DFT results

Within r2SCAN with spin–orbit coupling, orthorhombic In4PdSr (Cmcm, #63) (r2SCAN-relaxed structure, a < c < b) is found to have a ballistic conductance per unit area across the (111) plane of 0.480 ×10¹⁵ S/m².

Within r²SCAN, hexagonal Cu9Mg2La (P63/mmc, #194) (crystal structure from r2SCAN) is found to have a ballistic conductance per unit area across the (0001) plane of 0.540 ×10¹⁵ S/m², a ballistic conductance per unit area across the (10-10) plane of 0.363 ×10¹⁵ S/m², a ballistic conductance per unit area across the (11-20) plane of 0.369 ×10¹⁵ S/m² and a ballistic conductance per unit area across the (10-11) plane of 0.388 ×10¹⁵ S/m².